First-principles data

- Ge$_{2}$Si (#156), neutral Si vacancy (next to 4 Ge), 36-atom simulation cell: GGA-PBE mean outward relaxation of the nearest neighbours around the defect -0.307 Å, largest displacement of a host atom 0.485 Å
- AlBP$_{2}$ (#115): r2SCAN meta-GGA (remark: doubtful) static dielectric constant κ 10
- RbFeMo2O8 (P-3m1): PET-OMat-S (machine-learned potential) mean atomic volume 18 Å³ per atom
- zinc-blende cadmium(II) telluride(110) slab (#216), slab thickness = 4.5 Å: GGA-PBEsol electron affinity 3.3 eV; vs experimental value: CdTe (F-43m): electron affinity 4.5 eV (300 K)
- brookite titanium(IV) oxide(010) slab, slab thickness = 13.8 Å: DFT-LDA electron affinity 5.9 eV; vs experimental value: TiO2 (rutile, P42/mnm): electron affinity 3.9 eV (approximate)
- SnGeO$_{4}$ (#14): r2SCAN meta-GGA Hill shear modulus 131.2 GPa, polycrystalline Young's modulus (Hill) 335.2 GPa, Voigt-Reuss-Hill Poisson ratio ν$_{VRH}$ 0.278, polycrystalline longitudinal elastic wave velocity v$_{l}$ 7.688 km s⁻¹, transverse elastic wave velocity in the polycrystal 4.264 km s⁻¹, Debye characteristic temperature from elastic data 660.9 K
- CdPbS$_{2}$ (#31), Bi substitutional on Pb, Bi doping level: 25%: GGA-PBEsol lattice parameter a 3.864 Å, b-axis length 7.118 Å, c lattice constant 6.802 Å, mean dopant-site bond length (CN = 6) 2.862 Å, ΔV$_{atom}$/V$_{atom}$ -1.007 %
- InAlO3 (Cm): SevenNet-0 (machine-learned potential) ΔH$_{f}$ -2.2 eV/atom
- GeSi13 (R3m), neutral Si vacancy (site 10 of 13), 42-atom cell: GGA-PBEsol (remark: doubtful) total magnetic moment per cell 0.104 Bohr magnetons, maximum local spin moment 0.011 Bohr magnetons
- MoTiN$_{2}$(10-10) slab (#164), slab thickness = 7.4 Å: GGA-PBEsol WF 4.3 eV
- MoZrP$_{2}$ (#187): GGA-PBEsol ΔH$_{f}$ -1.0 eV/atom
- ditantalum silicide (Ta$_{2}$Si) (#72), Ga substitutional on Si, biaxial ε$_{∥}$ = -1% on (100), doping level 1/8: DFT-LDA DOS within ~0.4 eV of E$_{F}$ 0.579 states/eV per atom
- ε-SnAg$_{3}$, Zn substitutional on Ag (site 1 of 2), Zn doping level: 8.33%: GGA-PBE (remark: doubtful: the k-mesh, or the interpolation on it, may be too coarse) DOS within ~0.4 eV of E$_{F}$ 0.251 states/eV per atom
- AlInS$_{3}$(11-20) slab (#161), slab thickness = 12.7 Å: DFT-LDA computed band gap E$_{g}$ 1.3 eV
- zinc-blende boron monophosphide (#216), neutral P vacancy, 32-atom simulation cell: GGA-PBEsol (remark: doubtful: the moment doesn't fit the electron count, so bands are partly filled on this k-mesh) computed largest energy gap near the Fermi level 1.011 eV, computed E$_{gap}$ (HOMO-LUMO) 0.000 eV; vs experimental value: undoped BP (adamantine, F-43m): band gap 2.0 eV (300 K)
- Ni2GeSi (Pmc21): GGA-PBE DOS within ~0.2 eV of E$_{F}$ 0.303 states/eV per atom, Hill shear modulus 69.42 GPa, polycrystalline Young's modulus (Hill) 180.2 GPa
- PbSnSSe (R3m): MACE-MPA-0 (machine-learned potential) wavenumber of the lowest-lying optical phonon at the Brillouin zone centre (negative if imaginary) 25.00 1/cm
- WC-type niobium(III) nitride(11-20) slab, slab thickness = 8.8 Å: PBE+SOC DOS within ~0.2 eV of E$_{F}$ 0.550 states/eV per atom
- NiAgCu2 (I-4m2), (100) surface, 5.5 Å film: DFT-LDA (remark: doubtful) WF 5.0 eV
- GaAl$_{5}$As$_{6}$ (#157): PET-MAD-S 1.6 (machine-learned potential) Hill shear modulus 39.58 GPa, polycrystalline Young's modulus (Hill) 99.51 GPa, formation energy referenced to the P63mc phases of GaAs and AlAs 1.533 meV atom⁻¹
- Al$_{2}$MgSiO$_{6}$ (#164), neutral Mg antisite on the Si site, 40-site supercell, all Δμ = 0 relative to the elemental phases: DFT-LDA (remark: doubtful: it includes the strain energy of another functional's geometry) formation energy 2.5 eV
- caesium iodide (CsI) (#225), (110) slab, slab thickness = 10.8 Å: SCAN E$_{vac}$ − E$_{VBM}$ 5.4 eV; vs experimental value: CsI (Pm-3m): ionisation energy 6.4 eV (photoemission threshold)
- zinc-blende tin monocarbide(110) slab (#216), H-passivated thin film, t = 8.9 Å: GLLB-SC computed band gap E$_{g}$ 2.7 eV
- Ag$_{7}$Li (#225): DFT-LDA DOS within ~0.4 eV of E$_{F}$ 0.290 states/eV per atom
- InCu3O2 (R-3m): MACE-MPA-0 (machine-learned potential) (remark: without LO-TO splitting) ω$_{max}$(Γ) 610 1/cm
- molybdenum monoarsenide (MoAs), (001) thin film, ≈10 Å thick, Mo → Fe substitution at the outermost Mo sites: GGA-PBE computed band gap E$_{g}$ 0.0 eV
- GaIn$_{2}$P$_{2}$Sb (#156), neutral P vacancy (next to 1 Ga and 3 In), 24-site supercell, all Δμ = 0 relative to the elemental phases: GGA-PBEsol formation energy 2.0 eV
- ε-tantalum(III) nitride(10-11) slab (#189), slab thickness = 9.7 Å: GGA-PBEsol mean nearest-neighbor separation 2.043 Å, extent of the slab's atomic coordinates along the surface normal 9.013 Å, shortest interatomic distance d$_{min}$ 1.978 Å
- VWN2 (Pmm2), Ti substituting for V, 1 in 8: revPBE DOS within ~0.4 eV of E$_{F}$ 0.412 states/eV per atom
- copper indium selenide (CuInSe$_{2}$) (#156), (11-20) slab, slab thickness = 4.1 Å: PBE+D3(BJ) electron affinity 4.0 eV; vs experimental value: CuInSe2 (I-42d): electron affinity 4.58 eV
- WZrLi$_{2}$O$_{6}$ (#146), neutral Li vacancy (6-fold site), 40-atom simulation cell: GGA-PBEsol mean outward relaxation of the nearest neighbours around the defect 0.119 Å, largest displacement of a host atom 0.139 Å
- AlGa$_{2}$As$_{2}$Sb(100) slab (#44), slab thickness = 8.4 Å: HSE06@PBE computed min. direct gap 1.318 eV